Simulation summary

| Compound | Symmetry | measured | Theory | Formation energy [eV/atom] |
|---|---|---|---|---|
| LiCaBi intermetallic | F-43m, cubic | - | DFT-PBE | -0.67 |
| ordered W0.5Mo0.5C | P-6m2, hexagonal | - | DFT-r2SCAN | -0.17 |
| MnFe3N | Pm-3m | - | DFT-r2SCAN | -0.08 |
| Cu2GeTeI2 | P3m1 | - | r²SCAN+rVV10 | -0.10 |
| cesium potassium oxide Cs3KO | P63/mmc, hexagonal | - | DFT-r2SCAN | -0.69 |
| KVAs | P4/nmm | - | DFT-r2SCAN | -0.54 |
| LiAlSi2O6 | I-4, tetragonal | LiAlSi2O6 (α-spodumene, C2/c): formation enthalpy = -3.1647 eV/atom (298.15 K) | DFT-r2SCAN | -2.99 |
| CsTiBO4 | P63mc, hexagonal | - | DFT-r2SCAN | -2.80 |
| barium manganese palladium arsenide BaMnPdAs2 | P4/nmm, tetragonal | - | DFT-r2SCAN | -0.86 |
| rubidium thallium aluminum fluoride RbTl2Al2F9 | P4bm, tetragonal | - | DFT-r2SCAN | -3.20 |
| NOCl | Pnma, orthorhombic | - | HSE06+D3 | 0.04 |
| nickel iron fluoride NiFeF6 | Fm-3m, cubic | - | r²SCAN+U | -2.19 |
| POBr3 | Pnma | formation enthalpy = -458.6 kJ/mol (298.15 K) | r²SCAN+D4 | -0.86 |
| strontium titanium oxide Sr7Ti2O11 | I4/mmm, tetragonal | - | DFT-r2SCAN | -3.22 |
| BaCa2Bi2 intermetallic | P-3m1, trigonal | - | DFT-r2SCAN | -1.15 |
| cesium gold bromide CsAuBr3 | I4/mcm, tetragonal | - | r²SCAN+rVV10 | -1.02 |
| ZrNiAs | P-62m | - | DFT-r2SCAN | -0.87 |
| copper palladium chloride CuPd2Cl6 | P-1, triclinic | - | r²SCAN+rVV10 | -0.71 |
| Sc2Bi intermetallic | P4/nmm, tetragonal | - | DFT-r2SCAN | -0.66 |
| K2SnGeF6 | R3, rhombohedral | - | rev-vdW-DF2 | -2.54 |
| β-NaN3 | - | formation enthalpy = 21.7 kJ/mol (298.15 K) | r²SCANh | -0.10 |
| Zn2Si2As3P | C2 | - | DFT-r2SCAN | -0.31 |
| cesium rubidium phosphide CsRb2P | P63mc, hexagonal | - | r²SCAN+rVV10 | -0.32 |
| potassium magnesium bismuth antimonide K2Mg2BiSb | P4mm, tetragonal | - | rev-vdW-DF2 | -0.58 |
| LiNi3Si2O8 | C2/m | - | DFT-HSE06 | -2.04 |
| Al3V(OH)12 | P1, triclinic | - | r²SCAN+rVV10 | -1.86 |
| Nb5P3N | P63/mcm, hexagonal | - | DFT-r2SCAN | -0.94 |
| K4PdTeSe4 | Pmmm | - | r²SCAN+rVV10 | -0.98 |
| M-DyTaO4 | - | - | DFT-HSE06 | -3.40 |
| bismuth gold sulfide BiAuS2 | P3121, trigonal | - | r²SCAN+rVV10 | -0.25 |
| BC5 | P3m1, trigonal | - | DFT-PBE | 0.26 |
| lithium aluminum phosphide LiAlP2 | P-421m, tetragonal | - | r²SCANh | -0.53 |